Computed values

GGA-PBE run on Ta3Nb2VN6 (space group P3), neutral Nb vacancy (6-fold site), 36-atom cell finished: average outward displacement of the defect's nearest neighbors = 0.054 Å, maximum displacement of a host atom from its unrelaxed position = 0.153 Å
GGA-PBEsol run on ordered Al₀.₇₅In₀.₂₅ (space group I4/mmm), V_In⁰ defect, 36-atom cell finished: average outward displacement of the defect's nearest neighbors = -0.121 Å, maximum displacement of a host atom from its unrelaxed position = 0.215 Å
r²SCAN run on C1 Hf3 N2 (space group P-3m1), V_N⁰ defect, 24-atom cell finished: average outward displacement of the defect's nearest neighbors = 0.030 Å, maximum displacement of a host atom from its unrelaxed position = 0.038 Å
GGA-PBEsol run on intermetallic TiTaCo₃Al₃ (space group P-4m2), Ti_Ta⁰ defect, 32-atom cell finished: average outward displacement of the defect's nearest neighbors = -0.019 Å, maximum displacement of a host atom from its unrelaxed position = 0.028 Å
PBE+D3(BJ) run on Ga2 In2 S1 Se3 (space group P3m1), Ga_In⁰ defect (next to 1 Ga and 3 S), 32-atom cell finished: average outward displacement of the defect's nearest neighbors = -0.138 Å, maximum displacement of a host atom from its unrelaxed position = 0.146 Å
GGA-PBE run on Ge1 Si7 Ta2 W2 (space group Imm2), V_Si⁰ defect (site 2 of 7), 24-atom cell finished: average outward displacement of the defect's nearest neighbors = 0.000 Å, maximum displacement of a host atom from its unrelaxed position = 0.107 Å
PBE+D3(BJ) run on Ta₂PdS₆ (tantalum palladium sulfide) (space group C2/m), V_Ta⁰ defect, 27-atom cell finished: average outward displacement of the defect's nearest neighbors = -0.138 Å, maximum displacement of a host atom from its unrelaxed position = 1.464 Å
PBE+D3(BJ) run on Ga1 In3 Se3 Te1 (space group P3m1), V_In⁰ defect (site 1 of 3), 32-atom cell finished: average outward displacement of the defect's nearest neighbors = -0.738 Å, maximum displacement of a host atom from its unrelaxed position = 1.330 Å
GGA-PBE run on Na₂LiF₃ (sodium lithium fluoride) (space group P-3m1), V_F⁰ defect (next to 3 Li and 3 Na), 24-atom cell finished: average outward displacement of the defect's nearest neighbors = 0.086 Å, maximum displacement of a host atom from its unrelaxed position = 0.154 Å
PBE+D3(BJ) run on Hf1 S2 Se2 Zr1 (space group P-3m1), Zr_Hf⁰ defect, 24-atom cell finished: average outward displacement of the defect's nearest neighbors = 0.012 Å, maximum displacement of a host atom from its unrelaxed position = 0.012 Å
r²SCAN run on intermetallic Li₂AgSn (space group Fm-3m), Ag_Sn⁰ defect, 32-atom cell finished: average outward displacement of the defect's nearest neighbors = -0.043 Å, maximum displacement of a host atom from its unrelaxed position = 0.043 Å
r²SCAN run on MoCoNi₃Si₇ (molybdenum cobalt nickel silicide) (space group R3m), Mo_Si⁰ defect (site 7 of 7), 36-atom cell finished: average outward displacement of the defect's nearest neighbors = 0.086 Å, maximum displacement of a host atom from its unrelaxed position = 0.105 Å
GGA-PBEsol run on SrCd₂As₂ (strontium cadmium arsenide) (space group P-3m1), V_Cd⁰ defect, under +1.2% of biaxial strain in the (0001) plane (on the ordered crystal's own axes), 30-atom cell finished: average outward displacement of the defect's nearest neighbors = 0.019 Å, maximum displacement of a host atom from its unrelaxed position = 0.154 Å
GGA-PBEsol run on C2 Ge1 Si2 Sn1 (space group P3m1), Sn_Ge⁰ defect, 24-atom cell finished: average outward displacement of the defect's nearest neighbors = 0.133 Å, maximum displacement of a host atom from its unrelaxed position = 0.155 Å
GGA-PBE run on rock-salt TiN, V_N⁰ defect, 32-atom cell finished: average outward displacement of the defect's nearest neighbors = 0.087 Å, maximum displacement of a host atom from its unrelaxed position = 0.087 Å
r²SCAN run on W2MoGe2Si4 (space group Fmm2), neutral Ge vacancy, 27-atom cell finished: average outward displacement of the defect's nearest neighbors = -0.035 Å, maximum displacement of a host atom from its unrelaxed position = 0.220 Å
GGA-PBEsol run on Ge2 N4 Si1 (space group Pm), V_N⁰ defect (site 6 of 8), 28-atom cell finished: average outward displacement of the defect's nearest neighbors = -0.101 Å, maximum displacement of a host atom from its unrelaxed position = 0.120 Å
PBE+D3(BJ) run on Ga1 In3 Se2 Te2 (space group P3m1), Ga_Te⁰ defect (next to 3 In), 32-atom cell finished: average outward displacement of the defect's nearest neighbors = -0.381 Å, maximum displacement of a host atom from its unrelaxed position = 0.388 Å
GGA-PBEsol run on CaNiZnP₂ (calcium nickel zinc phosphide) (space group I-4m2), V_P⁰ defect, 25-atom cell finished: average outward displacement of the defect's nearest neighbors = -0.216 Å, maximum displacement of a host atom from its unrelaxed position = 0.720 Å
GGA-PBE run on C6 Si5 Sn1 (space group P3m1), V_Si⁰ defect (site 2 of 5), 36-atom cell finished: average outward displacement of the defect's nearest neighbors = 0.334 Å, maximum displacement of a host atom from its unrelaxed position = 0.383 Å
GGA-PBEsol run on S4 Se1 Te3 Tl8 (space group Cmm2), Se_Te⁰ defect (site 2 of 2), 32-atom cell finished: average outward displacement of the defect's nearest neighbors = -0.082 Å, maximum displacement of a host atom from its unrelaxed position = 0.088 Å
r²SCAN run on Hf₅ZrTiN₇ (hafnium zirconium titanium nitride) (space group Cm), V_N⁰ defect (site 7 of 7), 42-atom cell finished: average outward displacement of the defect's nearest neighbors = 0.065 Å, maximum displacement of a host atom from its unrelaxed position = 0.122 Å
GGA-PBE run on scheelite SrWO4 (space group I41/a), neutral O vacancy, 24-atom cell finished: average outward displacement of the defect's nearest neighbors = 0.066 Å, maximum displacement of a host atom from its unrelaxed position = 0.246 Å
r²SCAN run on intermetallic AuCuSn₂ (space group P3m1), V_Sn⁰ defect (site 2 of 6), 36-atom cell finished: average outward displacement of the defect's nearest neighbors = -0.039 Å, maximum displacement of a host atom from its unrelaxed position = 0.058 Å
GGA-PBEsol run on ordered Mo₀.₅W₀.₅O₃ (space group P4mm), W_Mo⁰ defect, 32-atom cell finished: average outward displacement of the defect's nearest neighbors = 0.011 Å, maximum displacement of a host atom from its unrelaxed position = 0.018 Å
LDA run on ordered PtGe₀.₅Si₀.₅ (space group Pmc2₁), V_Pt⁰ defect (next to 4 Ge, 4 Pt and 2 Si), 32-atom cell finished: average outward displacement of the defect's nearest neighbors = -0.097 Å, maximum displacement of a host atom from its unrelaxed position = 0.264 Å
GGA-PBEsol run on cubic SrTiO₃ (space group Pm-3m), Ti_Sr⁰ defect, 40-atom cell finished: average outward displacement of the defect's nearest neighbors = -0.055 Å, maximum displacement of a host atom from its unrelaxed position = 0.055 Å
GGA-PBEsol run on NaBi3 (space group P63/mmc), neutral Bi-on-Na antisite, 24-atom cell finished: average outward displacement of the defect's nearest neighbors = 0.022 Å, maximum displacement of a host atom from its unrelaxed position = 0.103 Å
r²SCAN run on SrCuP (strontium copper phosphide) (space group P6₃/mmc), V_Sr⁰ defect, 24-atom cell finished: average outward displacement of the defect's nearest neighbors = -0.021 Å, maximum displacement of a host atom from its unrelaxed position = 0.075 Å
r²SCAN run on C1 Si3 (space group P3m1), C_Si⁰ defect (site 3 of 9), 36-atom cell finished: average outward displacement of the defect's nearest neighbors = -0.334 Å, maximum displacement of a host atom from its unrelaxed position = 0.425 Å
GGA-PBEsol run on Mg₃As₂ (magnesium arsenide) (space group P4₂/nmc), V_Mg⁰ defect (site 3 of 3), 40-atom cell finished: average outward displacement of the defect's nearest neighbors = 0.024 Å, maximum displacement of a host atom from its unrelaxed position = 0.234 Å
GGA-PBEsol run on ordered In₀.₅Ga₀.₅N (space group Pmc2₁), V_In⁰ defect, 32-atom cell finished: average outward displacement of the defect's nearest neighbors = 0.162 Å, maximum displacement of a host atom from its unrelaxed position = 0.234 Å